Calculations on W2PdPt8 (C2/m) with r2SCAN meta-GGA yield a formation enthalpy of -0.2 eV per atom. Calculations on Rb2In2SnO6 (C2/m) with r2SCAN meta-GGA yield a formation enthalpy of -1.8 eV per atom. Calculations on Mg5Cu6Zn (Immm) with r2SCAN meta-GGA yield a formation enthalpy of -0.1 eV per atom. Calculations on Ra(XeF2)5(AsF6)2 (Fmmm) with r2SCAN meta-GGA yield a formation enthalpy of -1.7 eV per atom. With r2SCAN meta-GGA, we obtain for V5Ni4Pd (P4/mmm) a formation enthalpy of -0.2 eV per atom. With r²SCAN+rVV10, we obtain for La2In3NpTe6 (C2/m) a formation enthalpy of -1.1 eV per atom. With r2SCAN meta-GGA, we obtain for La2Al3Si2 (C2/m) a formation enthalpy of -0.5 eV per atom. Calculations on LaMg4 (Immm) with r2SCAN meta-GGA yield a formation enthalpy of -0.1 eV per atom.